Calculations on Mg₂ZnCdHg₂Te₆ in Pmm2 (1 + 1 superlattice) with r²SCAN yield a directionally averaged hole effective mass (harmonic mean) of 0.229 mₑ.
With PBEsol+SOC, we obtain for Ba2ZrTiO6 in P4/mmm (1 + 1 superlattice) (remark: doubtful) a directionally averaged hole effective mass (harmonic mean) of 1.266 mₑ.
With LDA, we obtain for ordered BeI₀.₂₅Br₁.₅Cl₀.₂₅ in Pm (1 + 1 superlattice) (remark: doubtful) a directionally averaged hole effective mass (harmonic mean) of 3.579 mₑ.
Calculations on NaAgTe in P4/nmm with PBE yield a directionally averaged hole effective mass (harmonic mean) of 0.176 mₑ and a highest Γ-point phonon frequency of the simulation cell of 136.2 cm⁻¹.
Calculations on H₂CaCdO₂Cl₂ in P3m1 (3 + 3 superlattice) with r²SCAN (remark: doubtful) yield a directionally averaged hole effective mass (harmonic mean) of 2.770 mₑ.
Calculations on ordered WSe₀.₂₅Te₁.₇₅ in Pm with PBE (remark: doubtful) yield a directionally averaged hole effective mass (harmonic mean) of 0.506 mₑ.
With PBE, we obtain for ordered HfSi₀.₅Ge₀.₅O₄ in I4̄ (remark: doubtful) a directionally averaged hole effective mass (harmonic mean) of 1.476 mₑ.
With LDA, we obtain for ordered AgAl₀.₅In₀.₅Te₂ in I4̄ (1 + 1 superlattice) a directionally averaged hole effective mass (harmonic mean) of 0.154 mₑ and a highest Γ-point phonon frequency of the simulation cell of 301.0 cm⁻¹.
With PBEsol, we obtain for Pb3CdSe4 in R-3m a directionally averaged hole effective mass (harmonic mean) of 0.206 mₑ.
With RPBE+D3(BJ), we obtain for zinc-blende AlAs a directionally averaged hole effective mass (harmonic mean) of 0.234 mₑ.
With rev-vdW-DF2, we obtain for ordered Sn₀.₅Ge₀.₅Se₀.₂₅S₀.₂₅Te₀.₅ in Pm (1 + 1 superlattice) a directionally averaged hole effective mass (harmonic mean) of 0.363 mₑ.
Calculations on KTlPb2I6 in Amm2 (1 + 1 superlattice) with LDA yield a directionally averaged hole effective mass (harmonic mean) of 0.504 mₑ and a highest Γ-point phonon frequency of the simulation cell of 117.2 cm⁻¹.